DFT results

| Compound | Space group | Theory | Remark | ΔH_mix relative to Sr2InAg4Ga3 (P-4m2) and Sr2CdAg4Ga3 (P-4m2) [meV/atom] |
|---|---|---|---|---|
| Ga6Ag8InCdSr4 | #121 | OFR2 | doubtful: it includes the strain energy of another functional's geometry | 1.643 |